Computed values

Task: estimate the vdW-DF2 result for Cl substituting for S (5-fold site) in CaScCuS3 (Cmcm) (1 in 18).
Answer: calculated widest gap near the Fermi level 1.107 eV and calculated gap between filled and empty levels 0.000 eV

Q: What does HSE06 give for a sulfur dopant on a selenium site in orthorhombic CsCuZnSe2 (Cmme) (6.25% S-doped)?
A: The calculated widest gap near the Fermi level is 3.038 eV and the calculated gap between filled and empty levels is 3.038 eV.

Task: estimate the DD-RSH-CAM result for monoclinic BaP2O4H4 (P2/c).
Answer: calculated widest gap near the Fermi level 8.642 eV and calculated gap between filled and empty levels 8.642 eV

Task: estimate the r2SCAN result for a chlorine dopant on a selenium site (site 3 of 5) in triclinic ordered Pb4SnSe2.5Te2.5 (P1) (site fraction 1/10).
Answer: calculated widest gap near the Fermi level 0.445 eV and calculated gap between filled and empty levels 0.000 eV